Computed values

We ran HSE06 hybrid DFT on the P_Si–Hᵢ center in beta-silicon nitride (remark: shallow levels aren't counted) and found that its highest stable q is 2 e. When the Ga_Si–Naᵢ center in alpha-quartz silica [P3₂21] is calculated with HSE06 hybrid DFT (remark: shallow levels aren't counted), the highest stable q is 1 e. We ran HSE06 hybrid DFT on the Mg_Hf–Sn_Hf center in monoclinic hafnium oxide [P2₁/c] (remark: the host may rearrange around Mg_Hf–Sn_Hf(+2); shallow levels aren't counted) and found that its highest stable q is 2 e. We ran HSE06 hybrid DFT on Al on Ti's site next to Nb on Ti's site in anatase TiO2 [I41/amd] (remark: the host may rearrange around Al_Ti–Nb_Ti(+2); shallow levels aren't counted) and found that its highest stable q is 2 e. When the Al_Hf–W_Hf center in monoclinic ordered Hf₀.₅Zr₀.₅O₂ [Pc] (modeled as an ordered alloy) is calculated with HSE06 hybrid DFT (remark: shallow levels aren't counted), the highest stable q is 2 e. We ran HSE06 hybrid DFT on the Mg_Ga–Fᵢ center in hexagonal gallium nitride (remark: Mg_Ga–F_i can rearrange into a lower defect; shallow levels aren't counted) and found that its highest stable q is 0 e and its most negative stable charge state is -2 e. We ran HSE06 hybrid DFT on the C_N–O_N center in cubic boron nitride (remark: shallow levels aren't counted) and found that its highest stable q is 1 e and its most negative stable charge state is 0 e. When the V_Ge–Fᵢ center in diamond-cubic germanium is calculated with HSE06 hybrid DFT (remark: shallow levels aren't counted), the highest stable q is 1 e and the most negative stable charge state is -3 e. When Ga on Zr's site next to Nb on Zr's site in monoclinic ZrO2 [P21/c] is calculated with HSE06 hybrid DFT (remark: the host may rearrange around Ga_Zr–Nb_Zr(+2); shallow levels aren't counted), the highest stable q is 2 e. When the La_Al–Si_Al center in corundum (alumina) is calculated with HSE06 hybrid DFT (remark: shallow levels aren't counted), the highest stable q is 3 e. We ran HSE06 hybrid DFT on N on O's site next to a vacancy of O in α-quartz GeO2 [P3121] (remark: N_O–v_O(+2) has rearranged away from the named sites; a lower state of N_O–v_O(+2) may be missing; shallow levels aren't counted) and found that its highest stable q is 2 e. We ran HSE06 hybrid DFT on As on Si's site next to interstitial Ni in diamond cubic Si [Fd-3m] (remark: shallow levels aren't counted) and found that its highest stable q is 1 e. We ran HSE06 hybrid DFT on the Mo_W–V_Se center in 2H-tungsten diselenide (remark: shallow levels aren't counted) and found that its highest stable q is 0 e and its most negative stable charge state is -1 e. We ran HSE06 hybrid DFT on the Sc_Al–V_Al center in wurtzite aluminum nitride (remark: Sc_Al–v_Al can rearrange into a lower defect; shallow levels aren't counted) and found that its highest stable q is 1 e and its most negative stable charge state is -3 e. When the P_S–Ti_Mo center in molybdenite (molybdenum disulfide) [P6₃/mmc] is calculated with HSE06 hybrid DFT (remark: shallow levels aren't counted), the highest stable q is -1 e. When Mg on Ga's site next to Mg on Ga's site in β-Ga2O3 [C2/m] is calculated with HSE06 hybrid DFT (remark: shallow levels aren't counted), the highest stable q is 1 e and the most negative stable charge state is -2 e. When the V_In–Hᵢ center in monoclinic IGZO (InGaZnO₄) [P2/m] (modeled as an ordered alloy) is calculated with HSE06 hybrid DFT (remark: v_In–H_i(+2) can rearrange into a lower defect; the host may rearrange around v_In–H_i(+2); shallow levels aren't counted), the highest stable q is 2 e. We ran HSE06 hybrid DFT on O on As's site next to Si on As's site in zinc-blende GaAs [F-43m] (remark: shallow levels aren't counted) and found that its highest stable q is 0 e. We ran HSE06 hybrid DFT on the Al_Si–N_O center in orthorhombic disilicon dinitride oxide (Si₂N₂O) [Cmc2₁] (remark: shallow levels aren't counted) and found that its highest stable q is 0 e and its most negative stable charge state is -2 e. When the Be_Ga–V_Sb center in zinc-blende gallium antimonide [F4̄3m] is calculated with HSE06 hybrid DFT (remark: shallow levels aren't counted), the highest stable q is 2 e. When B on Si's site next to F on C's site in 4H-SiC [P63mc] is calculated with HSE06 hybrid DFT (remark: shallow levels aren't counted), the highest stable q is 2 e and the most negative stable charge state is 0 e. We ran HSE06 hybrid DFT on the Ga_In–Ga_In center in cubic indium oxide (remark: shallow levels aren't counted) and found that its highest stable q is 1 e and its most negative stable charge state is 0 e. When B_Be in wurtzite beryllium oxide [P6₃mc] is calculated with HSE06 hybrid DFT (remark: shallow levels aren't counted), the highest stable q is 1 e.